Simulation summary

Formula, Symmetry, System, Theory, Remark, Result
trigonal Al₆CuAgNi₂, "P3m1, trigonal", "(112̄0) facet, 4.1 Å film", HSE06 hybrid DFT, -, DOS within ~0.2 eV of E_F 0.406 states/eV per atom
tetragonal NbTa₂TiC₄, "P4mm, tetragonal", "scandium dopant on a tantalum site (site 1 of 2), 1 in 8", optPBE-vdW, -, DOS within ~0.4 eV of E_F 0.308 states/eV per atom
orthorhombic In₂AuYb, "Cmcm, orthorhombic", "(001) facet, 3.8 Å film", HSE06 hybrid DFT, doubtful: it includes the strain energy of another functional's geometry, surface energy σ 0.93 J m-2
monoclinic SnNi₈Sc₃, "Cm, monoclinic", "neutral scandium antisite on the nickel site (site 2 of 4), 36-atom cell, from the pure elements", PET-OMat-S (machine-learned potential), -, formation enthalpy 1.21 eV
A15 V3Ge, Pm-3n, "neutral Ge vacancy, 32-atom cell, V-rich", PET-OMAD-S (machine-learned potential), -, formation enthalpy 2.86 eV
trigonal Pb₆CdZnZr₁₀, "P3̄1m, trigonal", -, HSE06 hybrid DFT, doubtful: it includes the strain energy of another functional's geometry, formation energy referenced to the P63/mcm phases of Zr₅CdPb₃ and Zr₅ZnPb₃ 3.584 meV/atom
CsLiMgS2, I-4m2, "(100) surface, 8.3 Å film", HSE06 hybrid DFT, -, calculated minimum direct band gap 3.946 eV
trigonal GaIn₃Se₄, "P3m1, trigonal", "lead dopant on a gallium site, 1 in 4", rev-vdW-DF2, -, substitution energy 1.06 eV